{"formula": "V2In", "sg": "I4/mmm", "case": "(110) surface, 8.9 Å film", "xc": "PBEsol", "density of states N(E) averaged over approximately E_F ± 0.2 eV [states/eV per atom]": 1.056}
{"formula": "CrRh8", "case": "slab cut parallel to the (100) plane, about 8 Å thick ({110} on the underlying cubic axes), with Co for the outermost Rh", "xc": "LDA", "remark": "doubtful", "density of states N(E) averaged over approximately E_F ± 0.2 eV [states/eV per atom]": 1.563, "spin polarization around the Fermi energy [%]": -23.23, "largest on-site spin moment [μB]": 1.901}
{"formula": "Ag5Al", "sg": "Cmmm, #65", "case": "(010) surface, 6.0 Å film", "xc": "SOGGA", "density of states N(E) averaged over approximately E_F ± 0.2 eV [states/eV per atom]": 0.367}
{"formula": "FePtNi", "case": "slab cut parallel to the (100) plane, about 8 Å thick (on the ordered crystal's own axes), with Mn for the outermost Fe", "xc": "HSE06", "density of states N(E) averaged over approximately E_F ± 0.2 eV [states/eV per atom]": 0.248, "spin polarization around the Fermi energy [%]": -4.82, "largest on-site spin moment [μB]": 4.252}
{"formula": "CaNi4Sn2", "sg": "I4/mcm, #140", "case": "(101) surface, 5.4 Å film", "xc": "r2SCAN", "density of states N(E) averaged over approximately E_F ± 0.2 eV [states/eV per atom]": 0.758}
{"formula": "LaRuIn", "sg": "P-62m", "case": "(10-10) surface, 6.4 Å film", "xc": "vdW-DF-cx", "density of states N(E) averaged over approximately E_F ± 0.2 eV [states/eV per atom]": 0.484}
{"formula": "Sc6PtCu5", "sg": "Cmmm, #65", "case": "(010) surface, 13.6 Å film", "xc": "rMS-RPBEl", "density of states N(E) averaged over approximately E_F ± 0.2 eV [states/eV per atom]": 0.768}
{"formula": "RhPt2Al3", "sg": "P4/mmm, #123", "case": "(110) surface, 6.2 Å film", "xc": "r2SCAN", "density of states N(E) averaged over approximately E_F ± 0.2 eV [states/eV per atom]": 0.443}